Simulation summary

Ca2VO4 (space group I4/mmm) was studied in PET-OMat-S (machine-learned potential), where its elastic constant C44 equals 73.79 GPa, its Voigt-Reuss-Hill Poisson ratio ν_VRH equals 0.283, its polycrystalline P-wave velocity equals 7.708 km/s, its aggregate shear-wave velocity V_S equals 4.242 km/s and its θ_D from elastic constants equals 605.8 K. Cs2Sr2AsSb (space group P4mm) was studied in SCAN+rVV10, where its computed smallest direct gap equals 1.691 eV. Within DFT-HSE06, Rb2AgCrI6 (space group P-3m1) is found to have a net magnetization of 0.30 μB/atom. Pt2Ni3TiAl6 (space group Amm2) (+1.5% uniaxial deformation along [100]) was studied in DFT-r2SCAN, where its unit cell dimension a equals 2.888 Å, its b-axis length equals 6.529 Å, its lattice parameter c equals 17.14 Å, its mass density equals 7.972 g/cm³, its average nearest-neighbor distance equals 2.528 Å and its minimum first-shell coordination distance d_min of Pt equals 2.588 Å. Within BEEF-vdW, BaSeP2O8 (space group C2/m) is found to have a cell volume per atom of 14.5 Å^3/atom. Within DFT-PBEsol, Mo2Cr3 (space group I4/mmm) is found to have a cell volume per atom of 12.9 Å^3/atom. Within BEEF-vdW, MgCd3S3Se (space group Pmmm) (+1.5% (100) biaxial strain, out-of-plane dimension fixed) is found to have a D(E) averaged from about 0.2 eV below to about 0.2 eV above E_F of 0.064 states/eV per atom, an energy difference ΔE with respect to the unstrained lattice of 3.773 meV atom⁻¹ and a mean biaxial stress (tension positive) of 2.153 GPa. Within r2SCAN+D3(BJ)-ATM, C4H10N4Te2 (space group P-1) (at a pressure of 4 GPa) is found to have a cell volume per atom of 9.7 Å^3/atom. Within DFT-HSE06, YSc2Al2N5 (space group C2/m) is found to have a computed smallest direct gap of 2.267 eV. Within MACE-MPA-0 (machine-learned potential), ZrMnPd6 (space group P4/mmm) is found to have a ΔH_f of -0.56 eV per atom. Within MACE-MPA-0 (machine-learned potential), SrLaScO4 (space group I4mm) is found to have a ΔH_f of -3.41 eV per atom. ScInAl2O6 (space group P-3m1) was studied in DFT-PBEsol, where its hole eff. mass (directional harmonic avg.) equals 1.560 m_e, its G_VRH equals 97.18 GPa, its Hill Young's modulus E_H equals 251.2 GPa, its elastic constant C11 equals 311.5 GPa and its elastic constant C12 equals 150.3 GPa. Within DFT-HSE06, MgIn2SnO6 (space group P-6m2) is found to have a mass density of 6.184 g/cm³, an average nearest-neighbor distance of 2.024 Å, a unit cell dimension a of 3.524 Å, a lattice parameter c of 11.70 Å and a ⟨d_NN⟩ (In site, 3-fold coordination) of 2.111 Å. Within r2SCAN+rVV10, RuPdP (space group F-43m) is found to have a cell volume per atom of 14.2 Å^3/atom. Sc9Pd11 (space group I4/m) (at 4 GPa) was studied in DFT-r2SCAN, where its D(E) averaged from about 0.4 eV below to about 0.4 eV above E_F equals 0.590 states/eV per atom. Ru6Zn5P (space group Immm) was studied in DFT-PBEsol, where its D(E) averaged from about 0.4 eV below to about 0.4 eV above E_F equals 1.040 states/eV per atom, its G_VRH equals 72.15 GPa, its Hill Young's modulus E_H equals 193.6 GPa, its Voigt-Reuss-Hill Poisson ratio ν_VRH equals 0.342, its polycrystalline P-wave velocity equals 5.415 km/s and its aggregate shear-wave velocity V_S equals 2.657 km/s. Sr4Ga6O12S (space group I-43m) ((001) in-plane biaxial strain of +2.25%) was studied in DFT-HSE06, where its computed smallest direct gap equals 3.650 eV. Li2RuBr6 (space group R-3) was studied in r2SCAN+rVV10, where its mass density equals 4.507 g/cm³, its average nearest-neighbor distance equals 2.531 Å, its unit cell dimension a equals 6.495 Å, its lattice parameter c equals 17.98 Å and its ⟨d_NN⟩ (Li site, 6-fold coordination) equals 2.667 Å. Within PBEsol+DMFT, dicalcium cuprate (space group Immm) (at a pressure of 10 GPa) (remark: doubtful: the run may have ended in a false, metastable or unconverged electronic or spin state) is found to have a largest long-lived d-shell local moment in the paramagnetic state of 0.356 μ_B, a largest instantaneous d-shell moment m_inst of 0.830 μ_B and a quasiparticle mass renormalization of 3.125. Within SOGGA, FeZnPb2O6 (space group R3) (+3% uniaxial deformation along [0001]) is found to have a net magnetization of 0.21 μB/atom. Within DFT-HSE06, V8Re (space group I4/mmm) is found to have a D(E) averaged from about 0.2 eV below to about 0.2 eV above E_F of 0.947 states/eV per atom. MnFe2PtNi2 (space group C2/m) was studied in r2SCAN-L, where its net magnetization equals 1.75 μB/atom. Mg2Pb3Se3S2 (space group Imm2) (+1.5% uniaxial deformation along [100]) was studied in DFT-r2SCAN, where its computed band gap E_g equals 1.12 eV. Within DFT (LDA), Co2AuSn (space group P4/mmm) ((100) in-plane biaxial strain of -2%) is found to have a net magnetization of 0.27 μB/atom. ordered GaP0.2As0.8 (space group Imm2) was studied in DFT-PBEsol, where its computed band gap E_g equals 0.66 eV. Experiment gives GaP0.2As0.8 (alloy, F-43m) a band gap of 1.67 eV (polycrystal, 1e+17 carriers per cm³, 300 K, direct, electroreflectance). Within SevenNet-l3i5 (machine-learned potential), Ag2CuSnSe4 (space group I-4) is found to have a ΔH_f of -0.23 eV per atom. Within DFT-PBEsol, NbAg7 (space group Fm-3m) is found to have a lowest Γ-point phonon frequency excluding acoustic modes (imaginary reported as negative) of 62.70 cm⁻¹. AlB2-type yttrium diboride was studied in DFT-r2SCAN, where its D(E) averaged from about 0.4 eV below to about 0.4 eV above E_F equals 0.294 states/eV per atom, its G_VRH equals 157.7 GPa, its Hill Young's modulus E_H equals 359.9 GPa, its elastic constant C11 equals 370.2 GPa, its elastic constant C12 equals 48.80 GPa and its elastic constant C13 equals 78.80 GPa. Within PET-OMat-S (machine-learned potential), AgCrTe2 (space group R-3m) is found to have an elastic constant C44 of 3.96 GPa and a Voigt-Reuss-Hill Poisson ratio ν_VRH of 0.375. La2PdCuSi4 (space group Amm2) was studied in revTPSS, where its D(E) averaged from about 0.2 eV below to about 0.2 eV above E_F equals 0.307 states/eV per atom. Ga2Se3 (space group P61) was studied in DFT-HSE06, where its computed band gap E_g equals 1.96 eV. When Ga2Se3 (phase not stated) is measured, the band gap is 1.9 eV. CaMg (space group Pnma) was studied in DFT-PBEsol, where its ΔH_f equals -0.04 eV per atom.